Relaxed structures from a DFT study of Y on Al's site at the threading mixed (a+c) dislocation in AlN (P63mc)

They can include metastable forms and reference structures, such as a clean host or a free molecule. Learned potentials proposed many of the starting structures, and made any amorphous part.

The defect in the dipole's cell (Al335N336Y, charge +1, net moment 1 μB), relaxed in r2SCAN:
672
Lattice="18.421 -18.8895 1.8583 18.7425 18.8895 -2.6399 0 0 9.9566" pbc="T T T"
N 22.888 11.659 -1.551
N 16.707 11.733 -1.475
Al 27.475 7.283 -1.385
N 19.827 11.695 -1.432
N 15.293 14.488 -1.373
Al 25.929 9.876 -1.269
N 18.456 14.413 -1.257
N 21.545 14.377 -1.289
Al 24.435 7.216 -1.07
Al 13.501 9.929 -1.142
Al 26.07 4.588 -1.008
Al 15.115 7.196 -0.994
Al 22.872 9.877 -1
Al 24.453 12.531 -1.026
N 17.29 17.141 -0.979
N 20.374 17.095 -0.985
Al 18.264 7.209 -0.881
Al 21.37 7.202 -0.905
Al 16.657 9.91 -0.941
Al 19.787 9.892 -0.893
Al 15.139 12.636 -0.935
Al 27.898 2.016 -0.757
Al 16.841 4.511 -0.792
Al 19.965 4.517 -0.76
Al 23.041 4.522 -0.827
Al 18.297 12.593 -0.8
Al 21.4 12.57 -0.829
Al 24.852 1.853 -0.652
Al 31.563 0.947 -0.645
Al 34.513 0.968 -0.648
Al 18.688 1.818 -0.57
Al 21.776 1.819 -0.588
Al 16.945 15.318 -0.611
Al 20.058 15.279 -0.585
Al 29.557 -0.542 -0.488
Al 23.588 -0.882 -0.362
Al 26.649 -0.814 -0.358
N 32.105 4.825 -0.394
Al 18.893 18.002 -0.284
Al 25.459 -3.575 -0.086
Al 9.438 0.45 -0.071
N 30.393 -4.293 0.006
N 7.098 4.411 -0.013
Al 28.646 -3.491 0.146
Al 6.546 0.775 0.052
Al 3.489 0.863 0.056
Al 27.191 -6.261 0.206
Al 13.181 -3.675 0.23
Y 30.649 3.306 0.193
N 8.84 7.096 0.31
Al 5.434 3.534 0.387
N 28.966 4.685 0.367
N 10.378 4.264 0.485
N 27.448 7.271 0.491
N 10.412 9.911 0.472
Al 30.36 -6.148 0.566
N 8.711 -4.655 0.624
Al 8.622 3.428 0.604
N 25.894 9.893 0.615
Al 11.767 -6.356 0.701
Al 7.199 6.203 0.705
N 11.97 7.11 0.662
N 7.165 -7.262 0.786
N 24.423 7.211 0.816
N 13.524 9.936 0.775
N 32.625 -1.622 0.895
N 26.076 4.552 0.87
Al 29.036 6.425 0.911
N 15.131 7.186 0.918
N 22.85 9.889 0.891
N 24.404 12.567 0.861
Al 10.253 -8.995 0.971
Al 10.267 -3.861 0.986
N 13.684 4.406 0.969
Al 10.366 6.117 1.05
N 18.275 7.203 1.022
N 21.372 7.199 0.991
Al 27.471 9.031 1.045
N 16.666 9.917 0.966
N 19.78 9.902 1.006
N 15.155 12.66 0.973
Al 32.216 -3.452 1.099
N 27.978 1.949 1.132
N 16.863 4.491 1.115
N 19.985 4.503 1.14
N 23.058 4.506 1.065
N 18.282 12.616 1.102
N 21.366 12.597 1.067
Al 8.739 -6.401 1.196
N 5.81 -4.569 1.158
N 24.89 1.822 1.247
Al 11.941 8.962 1.207
N 34.505 1.008 1.251
N 31.444 1.253 1.259
N 12.504 1.608 1.331
N 15.614 1.76 1.319
N 18.714 1.799 1.332
N 21.806 1.801 1.313
Al 25.993 6.352 1.323
N 20.004 15.317 1.315
N 16.9 15.352 1.294
N 29.553 -0.608 1.383
Al 27.663 3.758 1.437
Al 13.561 6.251 1.424
Al 24.409 8.99 1.374
Al 13.521 11.767 1.371
N 7.786 -1.964 1.494
N 20.536 -0.907 1.544
N 23.616 -0.901 1.537
N 26.674 -0.839 1.536
Al 12.166 3.434 1.545
Al 15.08 9.012 1.466
Al 22.906 11.655 1.537
N 4.713 -1.835 1.598
N 11.321 -1.331 1.631
N 14.359 -0.994 1.635
N 17.45 -0.918 1.574
Al 34.255 -0.828 1.597
Al 16.72 6.309 1.603
Al 19.845 6.309 1.641
Al 22.934 6.307 1.555
Al 18.225 9.006 1.585
Al 21.333 8.989 1.556
Al 16.695 11.714 1.595
Al 19.826 11.684 1.648
N 18.838 18.046 1.614
N 22.329 -14.39 1.708
N 19.23 -14.338 1.716
Al 7.373 -3.744 1.721
N 22.357 -3.619 1.748
Al 15.329 3.579 1.723
Al 24.625 3.635 1.662
Al 15.264 14.437 1.689
N 19.257 -3.611 1.76
N 25.489 -3.596 1.823
Al 31.316 -0.607 1.81
N 9.412 0.482 1.792
Al 18.459 3.612 1.783
Al 21.557 3.611 1.765
N 33.347 3.744 1.757
Al 18.436 14.385 1.817
Al 21.533 14.355 1.794
Al 18.839 -17.989 1.935
N 16.235 -14.256 1.852
N 20.938 -11.685 1.868
N 24.084 -11.739 1.934
N 22.556 -9.02 1.939
N 20.95 -6.315 1.882
N 24.074 -6.324 1.929
N 16.183 -3.629 1.864
N 6.553 0.817 1.941
Al 26.478 0.995 1.904
Al 29.534 1.236 1.948
N 17.85 -11.633 1.958
N 19.44 -8.986 1.955
N 17.855 -6.298 1.96
Al 4.381 -3.643 1.973
N 28.665 -3.5 2.043
Al 14.132 0.834 2.013
N 3.503 0.894 1.954
Al 17.205 0.898 1.997
Al 20.292 0.906 1.986
Al 23.382 0.916 1.957
Al 33.061 1.952 2.032
N 16.359 -8.955 2.119
N 25.699 -9.033 2.068
N 27.221 -6.274 2.116
N 13.155 -3.753 2.097
Al 17.274 17.109 2.097
Al 20.351 17.067 2.091
Al 20.745 -15.3 2.208
N 14.798 -11.551 2.217
N 14.785 -6.33 2.179
Al 19.026 -1.8 2.216
Al 22.108 -1.802 2.198
Al 25.193 -1.769 2.218
Al 28.267 -1.677 2.236
Al 11.172 0.522 2.178
Al 17.706 -15.262 2.285
Al 15.954 -1.82 2.285
Al 9.486 -1.491 2.334
Al 6.335 -1.018 2.275
Al 3.231 -0.927 2.328
N 5.449 3.57 2.294
Al 19.382 -12.577 2.441
Al 22.478 -12.619 2.423
N 13.272 -8.951 2.438
Al 20.823 -4.506 2.386
Al 23.941 -4.503 2.417
Al 12.904 -1.963 2.393
N 30.283 3.774 2.391
Al 14.775 -15.131 2.522
Al 20.988 -9.901 2.511
Al 19.412 -7.194 2.525
Al 22.512 -7.214 2.502
N 30.41 -6.145 2.488
Al 17.749 -4.498 2.455
N 8.633 3.433 2.494
Al 16.328 -12.511 2.613
Al 17.908 -9.867 2.608
Al 24.108 -9.935 2.562
Al 25.649 -7.207 2.616
N 11.714 -6.329 2.58
Al 27.112 -4.436 2.576
Al 8.189 1.59 2.649
N 7.225 6.222 2.614
N 11.735 -11.575 2.658
Al 16.354 -7.184 2.687
Al 14.723 -4.541 2.65
Al 5.106 1.741 2.653
Al 2.024 1.798 2.653
Al 31.899 4.635 2.709
Al 27.249 -9.955 2.761
N 10.139 -3.65 2.759
N 28.955 6.367 2.797
N 8.856 8.929 2.819
Al 14.855 -9.817 2.865
N 10.204 -8.979 2.851
Al 28.801 -7.133 2.88
N 27.423 8.995 2.927
Al 13.326 -12.429 3.014
Al 13.298 -7.187 3.003
N 32.164 -3.446 2.98
Al 7.099 4.372 3.05
N 10.421 6.12 2.972
N 8.683 -6.352 3.075
Al 11.701 -4.54 3.095
Al 30.43 -4.321 3.093
N 11.975 8.953 3.124
N 25.931 6.315 3.21
Al 11.792 -9.828 3.253
N 27.524 3.671 3.309
N 13.588 6.238 3.335
N 24.371 8.97 3.263
N 13.546 11.78 3.288
Al 10.261 -7.231 3.443
N 12.146 3.446 3.437
N 22.894 6.281 3.45
Al 8.81 7.081 3.371
N 15.097 9.012 3.376
N 22.888 11.659 3.427
N 34.204 -0.776 3.492
Al 29.061 4.65 3.526
N 16.716 6.296 3.508
N 19.822 6.292 3.541
N 18.223 9.007 3.487
N 21.314 8.982 3.452
Al 10.383 9.9 3.534
N 16.707 11.734 3.502
N 19.827 11.696 3.547
N 7.272 -3.66 3.587
N 15.307 3.559 3.629
N 24.556 3.589 3.554
Al 10.424 4.291 3.571
Al 27.477 7.257 3.579
N 15.294 14.49 3.603
Al 8.829 -4.615 3.741
N 31.278 -0.571 3.675
N 18.426 3.586 3.687
N 21.511 3.578 3.664
Al 11.951 7.117 3.722
Al 25.932 9.869 3.708
N 18.454 14.417 3.722
N 21.545 14.377 3.689
N 18.846 -17.954 3.836
N 26.447 0.95 3.809
N 29.549 1.327 3.817
Al 13.501 9.929 3.836
Al 7.214 -7.245 3.884
N 4.311 -3.598 3.865
N 14.106 0.799 3.908
N 17.171 0.864 3.896
N 20.251 0.872 3.887
N 23.34 0.877 3.859
N 33.005 2.025 3.909
Al 24.434 7.216 3.908
Al 32.637 -1.691 3.993
Al 13.661 4.447 4.03
Al 26.057 4.587 3.959
Al 15.115 7.195 3.984
Al 16.657 9.91 4.037
Al 22.872 9.876 3.978
Al 24.454 12.528 3.952
Al 15.14 12.637 4.04
N 20.372 17.096 3.993
N 17.285 17.152 4.002
N 20.741 -15.273 4.111
N 18.987 -1.835 4.115
N 22.074 -1.835 4.1
N 25.167 -1.807 4.12
N 28.246 -1.701 4.125
N 11.152 0.554 4.053
Al 18.263 7.209 4.097
Al 21.369 7.203 4.073
Al 19.786 9.893 4.085
Al 21.4 12.57 4.15
N 17.652 -15.236 4.184
N 15.914 -1.86 4.181
N 9.427 -1.385 4.237
N 6.274 -0.964 4.177
N 3.171 -0.881 4.228
Al 27.897 2.034 4.242
Al 16.84 4.511 4.186
Al 19.963 4.517 4.218
Al 23.037 4.522 4.151
Al 18.296 12.595 4.177
N 19.368 -12.564 4.338
N 22.484 -12.597 4.326
Al 5.824 -4.592 4.256
N 17.706 -4.529 4.349
N 20.795 -4.53 4.286
N 23.929 -4.524 4.324
N 12.884 -2.019 4.272
Al 34.482 0.969 4.339
Al 31.407 1.211 4.335
Al 24.851 1.852 4.326
N 20.979 -9.896 4.411
N 19.386 -7.207 4.421
N 22.504 -7.221 4.406
Al 12.505 1.673 4.402
Al 15.596 1.79 4.393
Al 18.688 1.818 4.408
Al 21.775 1.818 4.39
Al 16.942 15.325 4.366
Al 20.058 15.28 4.393
N 16.289 -12.52 4.504
N 17.879 -9.871 4.502
N 24.118 -9.928 4.47
N 25.662 -7.214 4.529
N 14.662 -4.579 4.535
N 27.12 -4.458 4.491
Al 29.56 -0.513 4.486
N 8.136 1.652 4.54
Al 17.372 -17.049 4.569
N 16.307 -7.206 4.577
Al 7.734 -2.04 4.594
Al 20.511 -0.891 4.621
Al 23.589 -0.883 4.616
Al 26.652 -0.812 4.617
N 1.97 1.84 4.552
N 5.059 1.787 4.552
N 31.802 4.633 4.623
Al 4.684 -1.868 4.675
Al 11.292 -1.21 4.727
Al 14.344 -0.952 4.712
Al 17.43 -0.894 4.652
Al 18.892 18.004 4.695
Al 19.239 -14.372 4.802
Al 22.343 -14.418 4.783
N 14.802 -9.848 4.753
N 28.836 -7.144 4.798
Al 19.239 -3.596 4.84
Al 22.332 -3.604 4.822
Al 33.382 3.707 4.841
N 13.242 -12.477 4.899
Al 20.946 -11.7 4.947
N 13.24 -7.221 4.887
Al 16.18 -3.604 4.95
Al 25.459 -3.574 4.893
Al 9.437 0.45 4.908
Al 16.191 -14.314 4.962
Al 24.076 -11.752 5.003
Al 17.866 -11.66 5.043
Al 19.444 -8.989 5.037
Al 22.547 -9.02 5.014
Al 17.855 -6.29 5.045
Al 20.938 -6.306 4.96
Al 24.052 -6.313 5.002
N 11.617 -4.622 4.964
N 30.396 -4.295 4.987
Al 6.545 0.776 5.03
Al 3.486 0.865 5.035
N 7.093 4.411 4.965
N 11.737 -9.859 5.135
Al 25.678 -9.035 5.135
Al 28.649 -3.488 5.123
Al 16.375 -8.968 5.211
Al 27.191 -6.261 5.185
Al 13.18 -3.677 5.209
Al 14.825 -11.615 5.32
N 10.202 -7.266 5.323
Al 14.803 -6.311 5.274
N 8.838 7.095 5.289
Al 5.427 3.535 5.364
N 28.999 4.636 5.391
Al 13.312 -8.968 5.531
Al 30.36 -6.149 5.545
N 10.376 4.265 5.463
N 27.432 7.26 5.455
N 10.411 9.91 5.45
N 8.711 -4.658 5.602
Al 8.619 3.428 5.581
N 11.969 7.109 5.64
N 25.892 9.89 5.592
Al 11.765 -6.359 5.68
Al 7.196 6.202 5.683
Al 11.779 -11.595 5.758
N 7.167 -7.267 5.764
Al 30.562 3.857 5.825
N 26.056 4.561 5.841
N 24.417 7.213 5.796
N 13.523 9.934 5.753
N 24.404 12.566 5.839
N 32.63 -1.617 5.896
N 13.684 4.406 5.947
Al 29.015 6.434 5.87
N 15.131 7.185 5.896
N 16.667 9.913 5.944
N 22.849 9.89 5.87
N 15.159 12.647 5.949
Al 10.253 -9.002 5.953
Al 10.266 -3.863 5.965
N 23.052 4.507 6.044
Al 10.365 6.116 6.028
N 18.274 7.202 6.001
N 21.369 7.199 5.969
Al 27.467 9.024 6.019
N 19.779 9.902 5.985
N 21.366 12.596 6.046
N 5.81 -4.571 6.137
Al 32.215 -3.455 6.071
N 27.958 1.947 6.138
N 16.862 4.49 6.094
N 19.983 4.503 6.118
N 18.282 12.615 6.08
Al 8.739 -6.404 6.174
N 34.471 1.033 6.249
N 31.395 1.398 6.234
N 24.885 1.824 6.227
Al 11.94 8.961 6.185
N 12.504 1.607 6.31
N 15.614 1.76 6.297
N 18.713 1.799 6.311
N 21.803 1.801 6.291
Al 25.984 6.356 6.306
Al 13.521 11.764 6.348
N 16.899 15.349 6.272
N 20.005 15.317 6.294
N 29.542 -0.549 6.355
Al 27.611 3.741 6.399
Al 13.56 6.25 6.403
Al 15.08 9.011 6.444
Al 24.407 8.992 6.353
N 17.308 -17.005 6.466
N 7.786 -1.965 6.473
N 20.536 -0.908 6.522
N 23.615 -0.902 6.516
N 26.669 -0.844 6.51
Al 12.166 3.434 6.524
Al 22.93 6.308 6.533
Al 21.332 8.989 6.535
Al 22.905 11.655 6.515
N 4.713 -1.836 6.576
N 11.321 -1.332 6.61
N 14.359 -0.995 6.614
N 17.449 -0.919 6.552
Al 34.254 -0.81 6.585
Al 24.615 3.636 6.642
Al 16.719 6.308 6.581
Al 19.844 6.308 6.62
Al 18.225 9.005 6.563
Al 16.697 11.708 6.573
Al 19.826 11.683 6.626
N 18.838 18.045 6.593
N 22.317 -14.39 6.686
N 19.195 -14.341 6.696
Al 7.373 -3.746 6.699
N 19.255 -3.613 6.739
N 22.356 -3.62 6.727
Al 31.31 -0.567 6.719
Al 15.328 3.579 6.701
Al 21.554 3.61 6.744
N 33.38 3.8 6.727
Al 15.273 14.414 6.666
N 16.13 -14.275 6.844
N 20.93 -11.688 6.847
N 16.182 -3.632 6.843
N 25.488 -3.598 6.802
N 9.411 0.481 6.77
Al 18.457 3.611 6.762
Al 18.437 14.383 6.795
Al 21.533 14.354 6.772
Al 18.83 -17.986 6.917
N 24.08 -11.74 6.912
N 17.83 -11.645 6.935
N 19.433 -8.991 6.933
N 22.553 -9.022 6.917
N 17.85 -6.305 6.939
N 20.947 -6.318 6.86
N 24.073 -6.325 6.908
N 6.553 0.816 6.919
N 3.502 0.893 6.933
Al 23.379 0.916 6.935
Al 26.47 0.984 6.877
Al 29.566 1.308 6.925
N 25.699 -9.033 7.046
Al 4.382 -3.644 6.951
N 28.67 -3.487 7.018
Al 14.132 0.833 6.991
Al 17.205 0.897 6.975
Al 20.29 0.905 6.964
Al 33.024 2.023 7.016
N 16.346 -8.974 7.099
N 27.223 -6.27 7.095
N 13.155 -3.755 7.076
Al 17.276 17.104 7.076
Al 20.353 17.065 7.07
Al 20.726 -15.298 7.184
N 14.762 -11.605 7.2
N 14.782 -6.335 7.158
Al 19.025 -1.802 7.194
Al 22.107 -1.803 7.176
Al 25.192 -1.772 7.197
Al 28.274 -1.656 7.201
Al 11.172 0.521 7.156
Al 17.652 -15.259 7.256
Al 15.954 -1.822 7.263
Al 9.486 -1.492 7.312
Al 6.335 -1.019 7.253
Al 3.231 -0.928 7.306
N 5.45 3.57 7.271
Al 19.37 -12.58 7.419
Al 22.473 -12.619 7.401
N 13.266 -8.962 7.414
Al 17.748 -4.502 7.433
Al 20.822 -4.508 7.364
Al 23.941 -4.504 7.395
Al 12.903 -1.965 7.371
Al 20.985 -9.903 7.489
Al 24.107 -9.935 7.54
Al 19.41 -7.198 7.503
Al 22.511 -7.215 7.481
N 30.409 -6.149 7.466
N 8.633 3.432 7.471
Al 16.313 -12.53 7.599
N 11.713 -11.58 7.629
Al 17.902 -9.875 7.587
Al 25.65 -7.205 7.594
N 11.714 -6.333 7.559
Al 14.723 -4.544 7.629
Al 27.116 -4.429 7.551
Al 8.189 1.589 7.627
Al 5.105 1.741 7.63
Al 2.023 1.8 7.629
N 30.457 3.813 7.632
N 7.225 6.222 7.592
Al 27.248 -9.955 7.739
Al 16.349 -7.194 7.665
N 10.139 -3.653 7.738
N 28.948 6.443 7.744
Al 14.84 -9.842 7.84
N 10.202 -8.985 7.833
Al 32.045 4.734 7.764
N 8.857 8.929 7.798
Al 28.8 -7.134 7.858
N 27.417 9.009 7.903
Al 13.28 -12.478 7.959
Al 13.297 -7.195 7.98
N 32.179 -3.483 7.95
Al 7.1 4.371 8.027
N 10.421 6.12 7.95
N 8.683 -6.354 8.052
Al 11.701 -4.543 8.073
Al 30.433 -4.326 8.069
N 11.975 8.953 8.102
Al 11.79 -9.835 8.236
N 25.941 6.318 8.196
N 24.372 8.972 8.243
N 27.546 3.683 8.27
N 13.588 6.238 8.313
Al 8.81 7.081 8.349
N 13.545 11.781 8.266
Al 10.26 -7.234 8.422
N 12.147 3.446 8.416
Al 29.035 4.75 8.424
N 22.896 6.281 8.428
N 15.097 9.012 8.354
N 21.315 8.981 8.431
N 34.2 -0.78 8.477
N 24.567 3.593 8.534
Al 10.425 4.291 8.549
N 16.717 6.296 8.486
N 19.823 6.292 8.52
N 18.223 9.006 8.466
Al 10.383 9.901 8.513
N 7.273 -3.661 8.564
N 31.263 -0.686 8.583
N 15.308 3.559 8.607
N 21.514 3.579 8.643
Al 8.829 -4.617 8.72
N 18.427 3.586 8.665
Al 11.951 7.117 8.7
N 18.84 -17.953 8.817
N 4.312 -3.599 8.843
N 23.341 0.879 8.837
N 26.447 0.947 8.78
N 29.617 1.317 8.841
Al 7.214 -7.247 8.862
Al 32.647 -1.766 8.933
N 14.106 0.8 8.886
N 17.171 0.865 8.874
N 20.252 0.873 8.865
N 32.998 2.032 8.916
N 11.152 0.554 9.031
Al 13.661 4.447 9.009
N 20.745 -15.273 9.086
N 17.667 -15.229 9.15
N 18.987 -1.833 9.093
N 22.074 -1.834 9.078
N 25.165 -1.806 9.099
N 28.234 -1.701 9.093
Al 5.824 -4.593 9.234
N 12.884 -2.017 9.25
N 15.914 -1.859 9.159
N 9.428 -1.385 9.215
N 6.274 -0.965 9.155
N 3.172 -0.882 9.206
N 19.372 -12.56 9.315
N 22.486 -12.596 9.303
N 17.708 -4.526 9.327
N 20.796 -4.528 9.264
N 23.929 -4.524 9.303
N 20.982 -9.894 9.388
N 24.119 -9.928 9.448
N 19.388 -7.204 9.399
N 22.505 -7.22 9.384
Al 12.505 1.673 9.38
Al 15.596 1.791 9.371
Al 17.365 -17.038 9.539
N 16.302 -12.5 9.484
N 17.884 -9.864 9.479
N 25.662 -7.214 9.506
N 14.663 -4.576 9.512
N 27.12 -4.458 9.468
N 8.136 1.652 9.518
N 1.976 1.84 9.529
N 5.062 1.787 9.53
N 16.311 -7.199 9.552
Al 7.735 -2.041 9.572
Al 17.431 -0.893 9.63
Al 20.511 -0.89 9.6
N 14.811 -9.826 9.722
Al 4.685 -1.869 9.653
Al 11.293 -1.209 9.705
Al 14.345 -0.951 9.69
Al 19.251 -14.37 9.776
Al 22.346 -14.418 9.76
N 13.254 -12.423 9.823
N 28.835 -7.144 9.777
Al 19.241 -3.594 9.817
Al 22.333 -3.603 9.8
Al 16.232 -14.296 9.926
Al 20.95 -11.698 9.925
N 13.242 -7.214 9.863
Al 20.939 -6.304 9.938
N 11.618 -4.619 9.942
Al 16.181 -3.602 9.928
Al 24.077 -11.752 9.981
Al 17.877 -11.649 10.024
Al 19.448 -8.985 10.015
Al 22.549 -9.019 9.992
Al 17.858 -6.286 10.022
Al 24.053 -6.312 9.98
N 11.743 -9.843 10.116
Al 25.678 -9.035 10.113
Al 16.382 -8.957 10.187
Al 14.835 -11.585 10.29
N 10.202 -7.259 10.301
Al 14.806 -6.307 10.251
Al 13.319 -8.957 10.51
Al 11.799 -11.578 10.736
N 17.323 -16.998 11.437
